{"compound": "CoCuSn2", "space_group": "P-3m1", "method": "r2SCAN meta-GGA", "formation enthalpy [eV per atom]": 0.07}
{"compound": "As2 Ba3 Cd3 H3 Sb1", "space_group": "#146", "method": "TM", "formation enthalpy [eV per atom]": -0.68}